Within GGA-PBEsol, ZnTeO₄ (P2/c, No. 13) is found to have a shear modulus of 61 GPa and a Young's modulus of 160 GPa.